Computed values

[r2SCAN] a-In–Ga–Zn–O with cation ratio In:Ga:Zn = 1:4:1, O vacancy (charge +1; the missing O was bonded to 2 Ga and 1 Zn; nearest metals Zn at 1.8 Å, Ga at 1.8 Å, Ga at 2.3 Å, Zn at 3.5 Å and In at 3.6 Å) (remark: not checked against measurements; a learned potential made the glass; this form is never the stable one in HSE06): root-mean-square width of the entire electron spin resonance spectrum arising from indium, gallium and hydrogen hyperfine interactions = 71.2 mT, root-mean-square width of the entire electron spin resonance spectrum arising from indium, gallium and hydrogen hyperfine interactions (neglecting the nucleus that broadens it most) = 7.3 mT, fractional spin participation ratio in a supercell of approximately 170 atoms = 0.035